| compound | space group | system | theory | result | measured |
|---|---|---|---|---|---|
| 2H-AgAlO2 | - | point defect W_Al, 1 out of 8 | DD-RSH-CAM | calculated max. energy gap near EF 2.050 eV; calculated ε(lowest unoccupied) − ε(highest occupied) 0.388 eV; net spin magnetization integrated over the cell 3 Bohr magnetons; max. atomic spin moment ms 1.474 Bohr magnetons | undoped AgAlO2 (β, cristobalite type): band gap = 2.83 eV |
| BaNb2O6 | C2/m | (110) surface, 10.8 Å film | DFT-HSE06 | surface formation energy 0.54 J m⁻² | - |